formula; symmetry; functional; largest static d for like polarisations [pm/V]; powder-averaged static d [pm/V]
KSnP; P63mc; r2SCAN, static, by perturbation theory; 20.40; 12.19